First-principles data

Calculations on Ba₂BiTaO₆ [C2/m] with a symmetry test for polarity (on r2SCAN's structure) yield an intrinsic coercive field of 0 MV/cm.
With a symmetry test for polarity (on r2SCAN's structure), we obtain for BiScO₄ [P2/c] an intrinsic coercive field of 0 MV/cm.